Relaxed structures from a DFT study of a Si vacancy near the interface of Al2O3 on 4H-SiC(0001)

They can include metastable forms and reference structures, such as a clean host or a free molecule. Learned potentials proposed many of the starting structures, and made any amorphous part.

A periodic cell (Al50C75H4O81Si74), relaxed in HSE06:
284
Lattice="11.0974 0 0 -0.4268 11.0892 0 0.2194 0.2714 24.2736" pbc="T T T"
C 8.175 0.822 0.125
C 10.37 3.17 0.208
C 7.357 3.774 0.206
C 0.425 8.315 0.181
C 0.025 0.155 0.286
C 5.193 1.586 0.334
C 8.619 8.914 0.28
C 5.576 9.65 0.279
C 2.543 10.633 0.304
C 2.289 2.49 0.379
C 4.424 4.682 0.368
C 1.357 5.401 0.363
C 9.459 6.044 0.415
C 6.268 6.575 0.364
Si 3.764 9.165 0.712
Si 6.491 0.281 0.834
Si 0.5 1.918 0.845
Si 8.652 2.545 0.779
Si 5.688 3.301 0.901
Si 7.754 5.456 0.924
Si 1.804 7.215 0.897
Si 6.825 8.417 0.857
Si 0.858 9.992 0.89
Si 8.979 10.708 0.875
Si 3.505 1.167 1.008
Si 2.69 4.197 1.033
C 5.067 5.913 1.012
Si 9.924 7.76 0.985
Si 10.758 4.833 1.05
C 4.802 6.198 2.518
C 6.485 0.321 2.741
C 8.626 2.545 2.716
C 6.926 8.455 2.744
C 3.882 9.198 2.706
C 3.494 1.096 2.841
C 0.515 1.837 2.753
C 5.643 3.281 2.779
C 7.767 5.49 2.793
C 1.761 7.002 2.798
C 9.906 7.736 2.841
C 0.927 9.962 2.78
C 9.03 10.69 2.768
C 2.635 4.059 2.863
C 10.744 4.779 2.877
Si 5.19 7.969 3.288
Si 1.774 0.591 3.412
Si 9.895 1.326 3.382
Si 6.924 2.035 3.381
Si 3.935 2.815 3.445
Si 9.032 4.252 3.428
Si 6.071 4.995 3.393
Si 3.072 5.791 3.374
Si 8.188 7.23 3.412
Si 2.209 8.722 3.406
Si 10.317 9.471 3.42
Si 7.328 10.184 3.387
Si 4.352 10.902 3.373
Si 0.928 3.54 3.453
Si 0.086 6.51 3.464
C 5.182 7.953 5.223
C 1.773 0.584 5.3
C 9.889 1.325 5.286
C 6.904 2.05 5.281
C 3.923 2.803 5.319
C 0.928 3.535 5.329
C 9.027 4.264 5.312
C 6.037 5.024 5.279
C 3.078 5.774 5.277
C 0.071 6.494 5.338
C 8.178 7.229 5.298
C 2.199 8.717 5.301
C 10.313 9.462 5.306
C 7.323 10.182 5.281
C 4.34 10.919 5.277
Si 6.469 0.32 5.905
Si 3.487 1.064 5.911
Si 0.496 1.808 5.932
Si 8.601 2.541 5.926
Si 5.632 3.29 5.917
Si 2.64 4.041 5.923
Si 10.737 4.766 5.942
Si 7.752 5.508 5.919
Si 4.767 6.256 5.914
Si 1.784 6.992 5.928
Si 9.884 7.733 5.927
Si 6.885 8.457 5.896
Si 3.912 9.195 5.899
Si 0.923 9.944 5.925
Si 9.027 10.687 5.914
C 6.458 0.32 7.791
C 3.481 1.067 7.796
C 0.496 1.801 7.814
C 8.589 2.542 7.813
C 5.629 3.295 7.802
C 2.632 4.032 7.811
C 10.732 4.758 7.823
C 7.75 5.508 7.8
C 4.764 6.248 7.802
C 1.777 6.972 7.816
C 9.877 7.73 7.801
C 6.88 8.458 7.788
C 3.908 9.196 7.8
C 0.923 9.931 7.808
C 9.02 10.685 7.798
Si 8.152 0.812 8.432
Si 5.191 1.563 8.415
Si 2.208 2.3 8.433
Si 10.299 3.025 8.433
Si 4.343 4.521 8.431
Si 9.454 6.009 8.44
Si 6.473 6.734 8.443
Si 3.48 7.475 8.443
Si 0.488 8.202 8.439
Si 8.587 8.955 8.425
Si 5.609 9.686 8.447
Si 2.627 10.435 8.438
Si 10.737 11.156 8.429
Si 7.329 3.8 8.453
Si 1.342 5.248 8.454
C 8.126 0.803 10.33
C 5.185 1.573 10.287
C 2.208 2.302 10.343
C 10.28 3.005 10.31
C 4.339 4.511 10.327
C 9.464 6.019 10.313
C 6.473 6.727 10.324
C 3.464 7.468 10.341
C 0.489 8.185 10.33
C 8.577 8.958 10.302
C 2.619 10.445 10.343
C 10.736 11.138 10.312
C 7.333 3.817 10.371
C 1.332 5.224 10.362
C 5.595 9.68 10.354
Si 3.495 1.086 10.943
Si 0.485 1.783 10.893
Si 8.567 2.521 10.895
Si 5.631 3.286 10.914
Si 2.634 4.024 10.934
Si 10.689 4.74 10.946
Si 4.772 6.245 10.933
Si 1.757 6.944 10.95
Si 9.861 7.743 10.945
Si 3.887 9.191 10.947
Si 0.916 9.901 10.942
Si 9.005 10.674 10.893
Si 6.41 0.318 10.972
Si 7.788 5.567 11.026
Si 6.88 8.443 10.985
H 0.51 1.743 12.37
H 4.746 6.217 12.422
O 10.549 4.646 12.528
O 9.073 10.738 12.53
O 6.182 0.388 12.608
O 3.63 1.176 12.624
O 8.452 2.443 12.562
O 5.616 3.196 12.588
O 2.784 4.026 12.616
O 1.821 6.896 12.608
O 9.738 7.911 12.598
O 6.909 8.309 12.582
O 3.772 9.29 12.597
O 0.894 9.699 12.584
O 7.975 5.737 12.652
Al 4.035 2.907 13.537
Al 8.092 7.422 13.542
Al 4.239 10.856 13.471
Al 6.892 2.331 13.734
Al 9.356 4.049 13.672
Al 1.986 8.476 13.655
Al 10.128 9.433 13.668
Al 9.549 1.026 13.759
Al 2.533 5.382 13.939
O 10.32 2.584 14.179
O 10.442 11.092 14.428
O 7.94 1.011 14.602
O 5.112 1.928 14.635
O 7.719 3.749 14.575
O 8.678 8.889 14.61
O 2.7 10.11 14.595
O 3.912 4.36 14.724
O 2.836 7.044 14.713
O 0.448 8.774 14.742
O 1.996 1.598 14.928
Al 1.054 10.98 14.885
O 1.247 4.495 14.966
Al 0.697 2.738 15.106
O 9.739 5.171 15.07
O 7.627 6.8 15.232
O 5.106 10.491 15.155
Al 7.938 5.112 15.715
Al 6.659 11.183 15.788
Al 0.114 5.441 15.972
Al 3.774 9.587 16.056
Al 4.702 1.317 16.247
Al 8.133 8.367 16.216
Al 4.397 4.331 16.414
Al 2.787 7.125 16.469
O 0.911 6.865 16.584
Al 0.318 8.591 16.554
O 0.558 10.6 16.639
O 10.976 2.333 16.707
O 6.177 4.335 16.753
O 4.479 7.993 16.788
O 2.24 8.829 16.81
O 6.365 1.368 16.905
O 7.342 10.005 16.892
O 3.973 2.71 17.125
O 3.455 11.049 17.087
O 3.208 5.492 17.234
O 9.677 8.466 17.158
O 8.816 5.019 17.347
Al 0.233 0.853 17.592
O 0.301 4.684 17.63
Al 6.837 2.937 17.701
O 7.239 7.424 17.692
Al 10.018 3.528 17.79
Al 1.891 10.295 17.907
O 8.514 2.58 18.107
Al 5.585 7.798 18.156
Al 1.846 5.133 18.392
Al 8.538 6.423 18.383
O 1.832 0.934 18.465
Al 3.199 2.058 18.579
O 9.62 11.204 18.567
O 0.514 9.085 18.707
Al 7.088 10.319 18.678
O 5.516 9.481 18.853
Al 9.816 9.05 19.01
O 2.309 3.514 19.176
O 10.586 2.66 19.328
O 2.813 9.614 19.289
O 6.121 3.462 19.351
O 9.729 7.207 19.415
O 4.526 1.181 19.504
Al 9.148 1.439 19.454
O 5.208 6.518 19.502
O 7.318 0.813 19.564
O 1.738 6.439 19.605
O 8.097 9.274 19.62
Al 4.272 10.475 19.609
O 7.979 5.556 19.818
Al 1.613 8.393 19.95
Al 6.33 5.127 19.97
Al 0.962 2.931 20.207
Al 5.945 2.034 20.446
Al 9.359 6.361 20.961
Al 4.262 6.938 21.023
O 10.06 9.601 20.981
O 1.537 1.501 21.133
O 9.643 1.033 21.199
O 0.715 4.336 21.214
O 2.791 7.865 21.253
O 4.381 10.288 21.347
Al 1.598 5.993 21.448
Al 8.354 9.179 21.451
O 1.206 9.65 21.491
Al 10.855 11.228 21.475
O 4.54 2.622 21.628
O 3.494 5.445 21.62
O -0.029 7.052 21.643
O 7.283 2.344 21.764
O 6.333 5.067 21.833
O 8.135 7.373 21.803
O 5.556 7.809 21.86
O 9.268 4.78 22.011
O 7.093 10.334 21.998
Al 3.045 1.639 22.142
Al 2.865 9.575 22.136
Al 8.265 0.876 22.379
Al 7.7 3.955 22.499
Al -0.103 8.7 22.515
Al 6.699 6.741 22.637
Al 5.494 9.547 22.601
Al 4.2 4.188 22.661
Al 10.887 4.361 22.747
O 2.728 11.207 23.089
O 0.247 0.262 23.159
O 2.779 3.027 23.215
O 1.238 5.466 23.235
O 9.251 9.146 23.153
O 3.856 8.865 23.368
H 5.401 1.833 23.515
H 9.721 6.37 23.602

A periodic cell (Al100C150H8O162Si149, charge +2), relaxed in HSE06:
569
Lattice="10.6706 11.0892 0 -11.5242 11.0892 0 0.2194 0.2714 24.2736" pbc="T T T"
C 7.729 11.869 0.116
C -0.744 3.107 0.199
C -3.774 3.757 0.209
C -4.603 6.674 0.218
C 0.427 8.218 0.245
C -2.399 8.929 0.224
C -5.513 9.65 0.184
C 5.506 9.566 0.174
C 2.589 10.548 0.216
C -3.35 11.887 0.153
C -1.208 14.194 0.248
C -4.195 14.811 0.236
C 3.861 15.558 0.201
C -0.024 19.312 0.217
C 0.036 0.083 0.283
C 1.346 5.323 0.348
C -7.675 7.534 0.271
C -8.521 10.507 0.273
C -0.426 11.247 0.265
C -6.351 12.639 0.331
C 4.749 12.621 0.324
C -2.928 19.952 0.26
C 2.275 2.409 0.367
C 4.414 4.631 0.381
C -1.626 5.992 0.412
C 6.254 6.504 0.393
O 3.188 7.736 0.37
C 1.788 13.471 0.376
C 0.838 16.35 0.369
C -2.107 17.078 0.436
Si -2.485 2.52 0.781
Si -6.355 6.214 0.781
Si 6.801 8.346 0.84
Si -4.195 8.422 0.784
Si 3.813 9.214 0.843
Si 0.86 9.964 0.799
Si 6.027 11.337 0.805
Si -5.031 11.368 0.822
Si -2.899 13.591 0.82
Si 0.484 1.856 0.851
Si -3.36 5.46 0.902
Si 1.724 7.098 0.87
Si -7.18 9.227 0.903
Si -10.234 9.907 0.894
Si -2.102 10.694 0.888
Si 8.968 10.66 0.861
Si 0.034 12.961 0.895
Si -5.851 14.339 0.925
Si 5.184 14.371 0.853
Si 1.261 18.124 0.867
Si 2.678 4.123 1.029
Si -0.359 4.772 1.043
C 5.072 5.837 1.031
Si -1.191 7.712 0.997
Si -8.031 12.181 0.997
Si 3.056 12.191 0.984
Si 2.203 15.176 1.015
Si -3.789 16.483 0.951
Si -1.639 18.792 1.002
Si -0.834 15.842 1.073
C 4.782 6.16 2.513
C -2.492 2.521 2.708
C -6.356 6.237 2.71
C -4.183 8.443 2.707
C 6.902 8.434 2.723
C 3.872 9.189 2.724
C 0.908 9.952 2.723
C -5.054 11.382 2.738
C 6.036 11.377 2.715
C -2.918 13.607 2.746
C 0.497 1.802 2.752
C -3.359 5.477 2.782
C 1.768 6.979 2.756
C -1.212 7.71 2.842
C -7.207 9.211 2.777
C -10.184 9.927 2.78
C -2.082 10.663 2.774
C 9.014 10.661 2.753
C -8.049 12.149 2.834
C 3.047 12.16 2.826
C 0.068 12.908 2.786
C -5.902 14.332 2.794
C 5.182 14.366 2.751
C -3.776 16.545 2.814
C 1.323 18.065 2.774
C 2.611 4.021 2.855
C -0.371 4.747 2.868
C 2.194 15.129 2.857
C -0.803 15.838 2.898
C -1.648 18.795 2.851
Si 5.184 7.934 3.294
Si -1.225 1.299 3.378
Si -2.097 4.236 3.42
Si -5.075 5.003 3.389
Si 3.059 5.748 3.367
Si -2.934 7.207 3.409
Si -5.907 7.956 3.359
Si -8.909 8.696 3.416
Si 2.176 8.71 3.39
Si -0.791 9.45 3.409
Si -3.781 10.158 3.391
Si 7.311 10.164 3.38
Si -6.751 10.91 3.423
Si 4.336 10.903 3.392
Si -9.768 11.647 3.418
Si 1.331 11.658 3.411
Si -1.645 12.389 3.406
Si -4.613 13.092 3.401
Si 6.466 13.116 3.355
Si -7.612 13.869 3.449
Si 3.49 13.887 3.438
Si -5.463 16.04 3.411
Si 2.624 16.86 3.422
Si -3.359 18.29 3.42
Si -1.226 20.531 3.422
Si 0.905 3.506 3.454
Si 0.07 6.482 3.451
Si 0.491 14.609 3.472
Si -2.507 15.311 3.459
Si -0.362 17.574 3.47
C 5.169 7.929 5.219
C -1.224 1.3 5.279
C 0.913 3.508 5.325
C -2.086 4.245 5.304
C -5.072 4.999 5.284
C 3.064 5.748 5.267
C 0.066 6.472 5.322
C -2.934 7.212 5.296
C -5.915 7.953 5.269
C -8.905 8.689 5.306
C 2.184 8.696 5.282
C -0.79 9.441 5.297
C -3.784 10.16 5.286
C 7.308 10.159 5.272
C -6.767 10.907 5.306
C 4.327 10.899 5.28
C -9.763 11.646 5.303
C 1.335 11.646 5.3
C -1.647 12.389 5.301
C -4.633 13.112 5.295
C 6.458 13.116 5.263
C -7.619 13.865 5.32
C 3.48 13.87 5.317
C 0.49 14.602 5.343
C -2.511 15.33 5.334
C -5.504 16.087 5.287
C 2.622 16.837 5.312
C -0.365 17.564 5.342
C -3.365 18.297 5.301
C -1.224 20.528 5.305
Si 0.481 1.782 5.932
Si 2.624 4.016 5.923
Si -0.375 4.742 5.936
Si -3.364 5.487 5.92
Si -6.341 6.234 5.925
Si 4.752 6.233 5.917
Si 1.773 6.97 5.923
Si -1.224 7.712 5.921
Si -4.215 8.441 5.922
Si 6.872 8.438 5.902
Si -7.195 9.179 5.926
Si 3.897 9.175 5.899
Si -10.185 9.919 5.932
Si 0.912 9.924 5.928
Si -2.079 10.663 5.921
Si 9.013 10.665 5.914
Si -5.061 11.387 5.927
Si 6.031 11.392 5.905
Si -8.054 12.134 5.929
Si 3.046 12.137 5.918
Si 0.06 12.874 5.941
Si -2.935 13.606 5.943
Si 8.156 13.61 5.916
Si -5.908 14.351 5.926
Si 5.191 14.361 5.916
Si 2.2 15.106 5.942
Si -3.787 16.576 5.931
Si -1.654 18.801 5.932
Si -0.796 15.833 5.956
Si 1.342 18.057 5.952
C 0.485 1.78 7.811
C 2.622 4.012 7.807
C -0.375 4.74 7.815
C -3.356 5.49 7.8
C 4.752 6.231 7.802
C 1.769 6.955 7.81
C -1.225 7.711 7.797
C -4.22 8.44 7.808
C 6.866 8.44 7.792
C -7.203 9.18 7.82
C 3.895 9.177 7.799
C 0.916 9.909 7.811
C -2.084 10.663 7.805
C 9.008 10.665 7.797
C -5.072 11.387 7.807
C 6.02 11.389 7.791
C -8.055 12.138 7.807
C 3.044 12.136 7.802
C 0.061 12.869 7.823
C -2.944 13.609 7.825
C 8.149 13.61 7.804
C -5.905 14.363 7.806
C 5.192 14.362 7.803
C 2.197 15.098 7.825
C -0.801 15.829 7.833
C -3.785 16.58 7.805
C 4.328 17.319 7.813
C 1.337 18.044 7.833
C -1.657 18.801 7.805
C 0.487 20.999 7.814
Si -0.811 3.005 8.425
Si 1.334 5.231 8.447
Si -1.653 5.992 8.437
Si 3.47 7.459 8.447
Si 0.481 8.182 8.443
Si -2.514 8.935 8.437
Si 8.576 8.937 8.429
Si 2.617 10.417 8.446
Si -0.367 11.136 8.435
Si -3.378 11.879 8.447
Si 7.714 11.883 8.432
Si -6.343 12.631 8.425
Si 4.754 12.634 8.421
Si -9.328 13.371 8.437
Si 1.773 13.37 8.445
Si -1.233 14.095 8.444
Si 6.892 14.87 8.449
Si -7.192 15.592 8.43
Si 3.908 15.59 8.439
Si -2.08 17.081 8.447
Si -5.062 17.805 8.448
Si -0.798 22.226 8.431
Si -4.632 6.713 8.453
Si -5.496 9.664 8.463
Si 5.596 9.668 8.454
Si -8.483 10.418 8.454
Si -4.203 14.871 8.457
Si 0.909 16.318 8.466
Si 3.044 18.544 8.457
Si 0.051 19.273 8.452
C -0.826 2.988 10.302
C -1.637 6.006 10.308
C -4.628 6.707 10.336
C 3.458 7.454 10.348
C 0.488 8.168 10.339
C -2.52 8.941 10.315
C 8.568 8.941 10.306
C -0.365 11.12 10.318
C -3.404 11.873 10.344
C 7.688 11.873 10.328
C -6.345 12.646 10.295
C 4.75 12.645 10.296
C -9.324 13.376 10.346
C -1.249 14.079 10.323
C -7.192 15.584 10.321
C 3.907 15.582 10.334
C -2.066 17.095 10.316
C -5.058 17.799 10.331
C 0.056 19.258 10.345
C -0.797 22.21 10.313
C 1.33 5.212 10.353
C -5.51 9.656 10.368
C 5.582 9.661 10.367
C -8.487 10.432 10.36
C 2.611 10.43 10.355
C 1.775 13.375 10.354
C -4.194 14.893 10.367
C 6.9 14.89 10.365
C 0.902 16.297 10.37
C 3.031 18.537 10.353
Si 0.475 1.767 10.891
Si 2.628 4.01 10.93
Si -0.408 4.725 10.927
Si 4.766 6.226 10.934
Si -2.094 10.658 10.904
Si 8.996 10.658 10.895
Si 0.054 12.854 10.901
Si -2.966 13.596 10.901
Si 8.13 13.592 10.886
Si -5.895 14.363 10.903
Si 5.2 14.359 10.915
Si 2.204 15.097 10.944
Si -0.837 15.819 10.949
Si 4.341 17.314 10.942
Si -3.308 5.545 11.024
Si 1.756 6.925 10.958
Si -1.236 7.726 10.953
Si -4.219 8.423 10.994
Si 6.873 8.426 10.992
Si -7.22 9.169 10.956
Si 3.874 9.177 10.967
Si 0.91 9.885 10.952
Si -5.123 11.384 10.982
Si 5.974 11.389 10.982
Si -8.035 12.165 10.955
Si 3.062 12.162 10.957
Si -3.739 16.639 11.031
Si 1.326 18.014 10.963
Si -1.67 18.817 10.953
Si 0.479 20.976 10.953
H 0.501 1.724 12.366
H 4.735 6.197 12.424
H 0.087 12.801 12.376
H 4.313 17.285 12.433
O -0.525 4.641 12.508
O -2.004 10.733 12.544
O 9.063 10.727 12.53
O -0.961 15.755 12.533
O 2.786 4.025 12.609
O 1.845 6.878 12.624
O -1.347 7.901 12.61
O -4.177 8.285 12.592
O 6.904 8.291 12.59
O -7.351 9.262 12.61
O 3.732 9.285 12.628
O 0.887 9.683 12.601
O -5.362 11.431 12.613
O 5.742 11.452 12.62
O -7.892 12.264 12.638
O 3.194 12.259 12.64
O -3.087 13.533 12.564
O 8.01 13.522 12.552
O -5.895 14.296 12.574
O 5.194 14.275 12.592
O 2.362 15.106 12.626
O 1.403 17.964 12.626
O -1.788 18.99 12.605
O 0.455 20.777 12.599
O -3.096 5.703 12.655
O -3.539 16.809 12.659
Al -2.981 7.409 13.54
Al -6.878 10.835 13.462
Al 4.225 10.87 13.499
Al -7.469 14.029 13.521
Al 3.622 14.01 13.547
Al -3.427 18.505 13.547
Al -1.749 4.067 13.63
Al 2.022 8.493 13.663
Al -0.958 9.444 13.673
Al 9.119 12.117 13.743
Al 6.47 13.416 13.735
Al -4.62 13.459 13.745
Al -2.159 15.168 13.672
Al 1.572 19.565 13.667
Al -1.389 20.514 13.675
Al -1.968 12.124 13.761
Al 2.534 5.413 13.917
Al 2.118 16.496 13.929
O -0.783 2.595 14.133
O -1.19 13.685 14.134
O 10.432 11.093 14.422
O -0.666 11.095 14.471
O -3.373 3.744 14.57
O -2.398 8.883 14.623
O -8.4 10.109 14.609
O -3.577 12.117 14.601
O 7.515 12.098 14.602
O 4.679 13.013 14.648
O -6.37 13.095 14.635
O -3.783 14.856 14.586
O -2.834 19.968 14.619
O 3.928 4.403 14.698
O 2.818 7.076 14.749
O 2.711 10.12 14.666
O 3.495 15.468 14.731
O 2.424 18.154 14.727
O 0.474 8.822 14.786
O 0.035 19.867 14.772
O 1.254 4.514 14.94
Al -10.056 10.979 14.876
Al 1.04 10.957 14.94
O -9.551 12.688 14.934
O -1.351 5.211 15.007
O 1.554 12.666 14.983
O 0.84 15.604 14.961
Al 0.682 2.752 15.068
Al 0.282 13.851 15.06
O -1.761 16.269 15.092
O -3.483 6.806 15.227
O 5.09 10.528 15.216
O -6.015 10.553 15.177
O -3.897 17.889 15.244
Al -3.145 5.118 15.674
Al -3.573 16.209 15.729
Al -4.434 11.211 15.783
Al 6.683 11.184 15.802
Al 0.115 5.452 15.936
Al -0.278 16.547 15.983
Al -7.33 9.626 16.085
Al 3.778 9.591 16.125
Al -3.008 8.375 16.202
Al -6.795 12.429 16.209
Al -3.379 19.441 16.22
Al 4.297 12.375 16.262
Al -7.086 15.429 16.376
Al 3.974 15.435 16.422
Al 2.788 7.13 16.508
Al 2.387 18.238 16.481
O -0.205 2.345 16.645
O 0.883 6.881 16.622
Al 0.319 8.609 16.583
O -10.586 10.604 16.635
O -0.564 13.49 16.642
O 0.527 17.968 16.611
Al -0.09 19.686 16.597
O 0.562 10.599 16.727
O -6.604 8.011 16.801
O 4.486 7.988 16.827
O -5.318 15.448 16.759
O 5.756 15.445 16.761
O 2.261 8.834 16.94
O -8.824 8.869 16.884
O -3.784 10.009 16.884
O 7.373 9.995 16.891
O -5.144 12.472 16.91
O 5.96 12.46 16.919
O -7.689 11.134 17.056
O -7.51 13.822 17.105
O 3.576 13.798 17.125
O 3.239 5.479 17.219
O -1.466 8.454 17.21
O 3.521 11.02 17.232
O -1.844 19.505 17.182
O -2.214 5.052 17.273
O 2.795 16.606 17.277
O -2.695 16.116 17.359
Al 0.159 0.883 17.539
O 0.357 4.633 17.564
Al -0.142 12.071 17.567
O -3.867 7.434 17.683
Al -4.692 14.04 17.712
Al 6.39 14.04 17.695
O -0.111 15.804 17.656
O -4.278 18.504 17.721
Al -1.076 3.545 17.753
Al -1.499 14.649 17.759
Al -9.246 10.415 17.872
Al 1.881 10.283 18.044
O -3.009 13.707 18.127
O 8.065 13.748 18.128
Al -5.529 7.77 18.192
Al 5.604 7.805 18.183
Al 1.919 4.956 18.321
Al -2.494 6.473 18.265
O -1.475 11.249 18.444
O -9.77 12.137 18.383
Al 1.421 16.264 18.439
Al -2.99 17.494 18.41
O 9.545 11.271 18.537
O 1.421 12.095 18.458
Al -8.272 13.081 18.526
Al 2.804 13.198 18.591
O 0.462 8.964 18.7
Al -4.089 10.309 18.66
Al 7.187 10.326 18.678
O 0.102 20.11 18.67
O 5.568 9.497 18.849
O -5.637 9.471 18.875
Al -1.318 9.488 18.859
Al -1.66 20.027 19.013
O 2.387 3.445 19.187
O -0.864 13.664 19.204
O 1.903 14.636 19.21
O -0.51 2.695 19.311
O -1.121 6.848 19.358
O -8.483 10.031 19.386
Al -2.378 12.548 19.419
Al 8.689 12.592 19.43
O -5.409 14.54 19.371
O 5.697 14.573 19.358
O -5.822 6.488 19.527
O -2.988 9.249 19.523
Al 4.358 10.582 19.516
O -4.182 11.883 19.545
O -6.95 12.248 19.506
O 4.146 12.353 19.531
O -1.806 18.248 19.474
O 1.696 6.187 19.585
O 5.222 6.556 19.579
O 8.172 9.263 19.646
O 2.73 9.952 19.577
O 6.909 11.9 19.572
O -3.104 5.573 19.685
Al 0.489 7.476 19.673
Al -6.856 10.441 19.706
O 1.241 17.543 19.716
O -3.568 16.618 19.838
Al -4.737 5.139 19.933
Al 1.332 19.519 19.868
Al -5.218 16.2 19.997
Al 1.002 2.864 20.161
Al 0.553 13.932 20.171
Al -5.56 13.086 20.449
Al 5.477 13.202 20.481
O -7.711 8.202 20.602
O -0.982 9.703 20.742
Al -1.842 6.131 20.85
Al -2.236 17.38 21.009
O -1.358 20.752 21.01
Al 4.251 6.948 21.083
Al -6.705 6.956 21.105
O -1.828 12.174 21.119
O -10.011 12.502 21.121
O 1.152 12.521 21.108
O 0.768 4.245 21.231
O 9.169 12.226 21.216
O 0.196 15.298 21.205
Al -2.573 9.178 21.347
Al 2.69 9.571 21.347
O 4.44 10.177 21.298
O 2.764 7.796 21.352
Al 1.001 16.937 21.449
Al 1.73 5.909 21.484
O 0.176 7.139 21.473
Al 8.443 9.163 21.458
O -6.584 10.353 21.463
Al -0.186 11.211 21.544
Al 10.713 11.341 21.498
O 3.533 5.391 21.636
O -6.975 13.635 21.646
O 4.035 13.762 21.636
O 2.966 16.628 21.639
O 0.929 20.151 21.56
O -2.771 7.375 21.671
O -4.631 5.17 21.778
O -5.337 7.913 21.84
O -4.225 13.388 21.779
O 6.79 13.446 21.788
O -0.615 17.956 21.767
O -3.47 18.457 21.801
O 1.074 9.866 21.912
O -5.23 16.129 21.864
O -1.817 4.705 21.978
O -3.778 10.35 21.97
O 7.174 10.343 21.973
O -2.327 15.786 22.039
O 5.44 7.821 22.07
Al -8.086 9.372 22.068
Al -8.473 12.608 22.134
Al 2.618 12.671 22.159
Al -3.094 12.005 22.396
Al 7.802 12.01 22.38
Al -3.448 3.962 22.527
Al -5.321 9.636 22.491
Al 5.625 9.611 22.48
Al -3.873 14.99 22.534
Al -0.488 19.653 22.539
Al -4.203 6.813 22.565
Al 0.055 8.597 22.633
Al -0.191 4.252 22.728
Al -7.297 15.188 22.657
Al 3.518 15.247 22.651
Al -4.861 17.796 22.683
Al -0.714 15.316 22.76
O -8.353 11.019 23.047
O 2.93 11.177 23.049
O -7.54 8.08 23.127
O -1.687 9.135 23.084
O -2.248 20.184 23.145
O 2.776 2.929 23.203
O 1.201 5.439 23.216
O -11.198 11.3 23.152
O -0.5 11.713 23.166
O 2.177 14.023 23.201
O 0.751 16.399 23.235
H -6.125 12.891 23.512
H 4.935 12.898 23.506
H -1.379 6.32 23.596
H -1.822 17.391 23.624
